Within PBE, cubic Rb2HfCl6 [Fm-3m, cubic] (with the lattice vectors of Cs2HfCl6) is found to have a calculated band gap of 4.23 eV.
trigonal Pt2SnTe6 [P-3m1, trigonal] (uniaxial strain ε = -3% along [1-100]) was studied in r²SCAN+D3(BJ), where its density of states within about 0.2 eV of the Fermi level equals 0.417 states/eV per atom.
TiW4Ru5 [P4/mmm] (on the lattice of TiNb4Ru5) was studied in r2SCAN, where its calculated band gap equals 0.00 eV.
tetragonal Mo4FeCoB4 [P4/m, tetragonal] (under biaxial strain of +1% in the (110) plane) was studied in r²SCAN+rVV10, where its density of states within about 0.2 eV of the Fermi level equals 0.515 states/eV per atom, its spin polarisation near the Fermi level equals -7.24 % and its largest spin moment on one atom equals 2.338 μB.